First-principles data

When the decomposition of surface-bound CH2CHCHCH2O to surface-bound CH2CHCHCH2 and oxygen adatom on Ru(10-15) is calculated with RPBE//rev-vdW-DF2, the activation barrier from the adsorbed reactant is 0.78 eV.
We ran r2SCAN+rVV10//rev-vdW-DF2 on cyclo[C(O)CCHCHCHCCH2CH2]_ad → CCHCHCHCCH2CH2CO_ad on the (211) surface of Rh (remark: the same calculation in rev-vdW-DF2 missed its lab check; the slab's lower magnetic state isn't used) and found that its activation barrier from the adsorbed reactant is 0.92 eV.
We ran RPBE//rev-vdW-DF2 on H2(ads) → 2 H(ads) on Mo(110) with 6.2 preadsorbed Br atoms per nm² (surface cell area 1.12 nm²) and found that its activation barrier from the adsorbed reactant is 0.08 eV, its reverse activation barrier from the separately adsorbed products is 0.97 eV, its energy of the transition state relative to the gas-phase reactant is 0.01 eV and its energy of the transition state less that on the clean surface, both relative to the gas is 0.15 eV.